When Pt_Al in AlN (total spin moment of 3 μB in the 0 charge state and 2 μB in the -1 charge state) is calculated with r2SCAN (remark: such values missed their lab check), the emission FWHM at 0 K for electron capture in charge state 0 is 0.40 eV and the 0 K emission peak width (FWHM) for capture of a VBM hole by the -1 charge state is 0.42 eV.

We ran PBEsol ΔSCF on r2SCAN+rVV10 geometries on an O atom (in C4H10O2Sb; bonded to C and Sb; accepting an H bond from O; one of 2 alike) of the adsorbed product of the step O-H* + Sb(OEt)3 → O-Sb(OEt)2* + EtOH on hydroxylated (0001) surface of α-Al2O3 with a bridging OH density of 15.3 nm⁻² (adsorbed at an areal density of 0.73/nm²) (remark: not checked against measurements; the product may have lower forms; less sure, as electrons probably drifted into a level that the hole pulls down) and found that its core-level O 1s binding-energy shift (relative to O bonded to C and Sb in gaseous Sb(OEt)3) is -1.54 eV.